a Mg8Bi(100) slab [No. 139] (4.9 Å slab) was studied in HSE06, where its computed band gap equals 0.00 eV.
Within HSE06, IrRhZnGa [No. 216] is found to have a bulk modulus of 224 GPa.
Within HSE06, Sb substituting for Te (site 2 of 3) in Zn2STe [Cm] (1 in 9) is found to have a substitution energy of 1.67 eV.
Within LDA, Re_{Mg} in β-NaFeO2-type MgSiN2 (25% Re substitution) is found to have a computed widest gap near the Fermi level of 1.733 eV and a computed gap between filled and empty levels of 0.000 eV. Measurements on undoped MgSiN2 (Pna21) find a band gap of 5.6 eV (X-ray emission and absorption).
A sheet of BiSb3SeTe5 was studied in r2SCAN, where its lattice constant a equals 4.279 Å, its lattice constant b equals 7.417 Å and its height between the outermost atoms equals 7.527 Å.
Within r²SCAN+D3(BJ)-ATM, RbSnCl3 [No. 11] is found to have a computed band gap of 3.31 eV.
A neutral Al vacancy in YSc3Al2N6 [P2/m] (24-atom cell, from the pure elements) was studied in AM05 (remark: doubtful: it includes the strain energy of another functional's geometry), where its defect formation energy equals 6.64 eV.
Within r2SCAN, K3AgH4 [No. 44] is found to have an energy of formation of -0.16 eV/atom.
Within HSE06, a MnBiSe2Br(001) slab [No. 62] (12.7 Å slab) (remark: not the ground state) is found to have a largest spin moment on one atom of 4.627 μB.
Within HISS, neutral Vac_{Cl} in CsScCdCl6 [No. 149] (27 atoms per supercell) (remark: doubtful: the cell's symmetry or starting geometry may have kept it from a lower structure) is found to have a computed widest gap near the Fermi level of 4.615 eV and a largest spin moment on one atom of 0.694 μB.
Within HSE12s, Ti2NiAl3 [No. 194] is found to have a computed band gap of 0.00 eV.
ZrTa2C [No. 65] was studied in PBEsol, where its volume equals 15.9 Å³/atom.